Simulation summary

Compound, System, Theory, Remark, Result
the gas-phase ligand exchange ZrH2Cl2 + BH3 → ZrH3Cl + BH2Cl, -, collision-limit rate theory on CCSD(T)//ωB97X-D3(BJ), "not checked against measurements; no saddle was found, and the real rate may be far lower; the pair may be trapped as a complex", log10 of an upper limit on the rate constant (cm³ molecule⁻¹ s⁻¹) at 100 °C in the high-pressure limit -26.6; log10 of an upper limit on the rate constant (cm³ molecule⁻¹ s⁻¹) at 200 °C in the high-pressure limit -22.8; log10 of an upper limit on the rate constant (cm³ molecule⁻¹ s⁻¹) at 300 °C in the high-pressure limit -20.3; log10 of an upper limit on the rate constant (cm³ molecule⁻¹ s⁻¹) at 400 °C in the high-pressure limit -18.6
"bilayer GaSe-structure Ga2SSe in AbbA CbbC stacking with S faces meeting at the interface (Se-Ga-Ga-S below, S-Ga-Ga-Se above)", "atomic planes listed from the bottom, A/B/C for anions and a/b/c for cations", rev-vdW-DF2, not checked against measurements, theoretical band gap Eg 1.63 eV